First-principles data

## RuNi8 (space group I4/mmm), neutral Ru-on-Ni antisite (next to 11 Ni and 1 Ru), 27-atom cell
r2SCAN results
remark: doubtful
total spin moment per cell: 23.27 μB

## In5AgTe8 (space group P-42m), Cl_Te center (next to 3 In), substitution level 1/16
r²SCAN+D3(BJ) results
substitution energy E_sub: -0.02 eV